First-principles data

Q: What does r²SCAN+SOC give for electrons in HfTi2Ni3PdAs4 in Pm (remark: The undoped crystal's own electrons and holes change the coefficient by 10 μV/K or more up to 10²¹ per cm³ at 300 K, up to 10²¹ at 600 K and up to 10²¹ at 900 K, and the second set's often at heavier doping and lower temperature too. Those values hang on the overlap, and on giving electrons and holes the same relaxation time. r2SCAN can close a real gap. HSE06 gives these bands no gap)?
A: The peak τ-scaled power factor σS²/τ at 300 K is 9.1 ×10¹⁰ W/(m K² s), the peak τ-scaled power factor σS²/τ at 600 K is 8.5 ×10¹⁰ W/(m K² s) and the peak τ-scaled power factor σS²/τ at 900 K is 3.6 ×10¹⁰ W/(m K² s).